| Crystal | Space group | System | Method | Mean atomic volume [A^3/atom] |
|---|---|---|---|---|
| SrRuRhAs2 | I-4m2 | - | r2SCAN meta-GGA | 20 |
| Ta5Ni2Ge3 | C2/m, No. 12 | - | r2SCAN meta-GGA | 16 |
| LiSc2CoSi2 | P-62m, No. 189 | no spin | r2SCAN meta-GGA | 16 |
| BeMnF4 | Cmcm, No. 63 | - | r2SCAN+U | 12 |